Calculated properties

When Ba3O2Se [P-3m1] is calculated with GW (G₀W₀@PBE), the theoretical band gap is 2.72 eV.